First-principles data

Mn6Ga2C [Fm-3m] by PBEsol => average DOS within approximately ±0.2 eV of the Fermi level 0.674 states/eV per atom, near-E_F spin polarization 7.94 %, largest local magnetic moment (spin contribution) 1.864 Bohr magnetons
Ti3NbFe [C2/m] by OFR2 => average DOS within approximately ±0.2 eV of the Fermi level 1.031 states/eV per atom
Ta2Al3 [C2/m] by optB88-vdW => average DOS within approximately ±0.2 eV of the Fermi level 0.441 states/eV per atom
LuIn2 [P6/mmm] by r2SCAN+SOC => average DOS within approximately ±0.2 eV of the Fermi level 0.366 states/eV per atom
Y2WMoGe2C [Cm], +1.5% strain applied along the [001] axis by r2SCAN (remark: doubtful: the average over energy may be far from the value at the Fermi level itself, and can even change the other way) => average DOS within approximately ±0.2 eV of the Fermi level 0.253 states/eV per atom
ordered W0.375Mo0.625 [Imm2], keeping the Nb3Mo5 lattice by PBEsol => average DOS within approximately ±0.2 eV of the Fermi level 0.560 states/eV per atom
Y2Pt4In3 [P-3m1], keeping the Y2Co4In3 lattice by AM05 => average DOS within approximately ±0.2 eV of the Fermi level 0.409 states/eV per atom
TaCoNiGa [F-43m] by LDA => average DOS within approximately ±0.2 eV of the Fermi level 0.954 states/eV per atom, average Fermi velocity 2.185 10⁵ m/s
Nb3In [Pm-3n] by MS1 => average DOS within approximately ±0.2 eV of the Fermi level 1.480 states/eV per atom
PdSnBi [R-3m] by r2SCAN+D3(BJ) => average DOS within approximately ±0.2 eV of the Fermi level 0.440 states/eV per atom
MgCoMn2B [P4/mmm] by HSE06 => average DOS within approximately ±0.2 eV of the Fermi level 0.336 states/eV per atom, near-E_F spin polarization -32.30 %, largest local magnetic moment (spin contribution) 3.768 Bohr magnetons
Cu4NiCd [P4/mmm], keeping the Pt4NiCd lattice by PBEsol => average DOS within approximately ±0.2 eV of the Fermi level 0.469 states/eV per atom
CoPd5 [P-6m2], +0.8% biaxial strain parallel to (0001) by PBEsol => average DOS within approximately ±0.2 eV of the Fermi level 1.404 states/eV per atom, near-E_F spin polarization -45.89 %, largest local magnetic moment (spin contribution) 2.051 Bohr magnetons, orbital moment m_orb of the most strongly magnetic element 0.111 Bohr magnetons, E_strained − E_unstrained 1.766 meV atom⁻¹, ⟨σ_∥⟩ (tension positive) 2.599 GPa
Zr2PtCo3Si4 [P-4m2] by PBEsol => average DOS within approximately ±0.2 eV of the Fermi level 0.490 states/eV per atom, G_VRH 87.75 GPa, Hill-averaged Young's modulus 230.1 GPa, elastic stiffness coefficient c11 304.1 GPa, elastic stiffness coefficient c12 131.9 GPa, elastic stiffness coefficient c13 159.6 GPa
Sr4AuAg3 [Pmm2] by HSE06 => average DOS within approximately ±0.2 eV of the Fermi level 0.450 states/eV per atom
Ti3Pt [Pm-3m] by HSE06 => average DOS within approximately ±0.2 eV of the Fermi level 0.706 states/eV per atom, average Fermi velocity 2.821 10⁵ m/s